First-principles data

With LDA+SOC, we obtain for copper tin oxide (CuSnO2) (space group #99) (uniaxially strained by -1% along [100]) a mean density of states in a window of roughly ±0.2 eV centred on E_F of 0.434 states/eV per atom and a mean Fermi velocity ⟨v_F⟩ of 3.359 10⁵ m/s.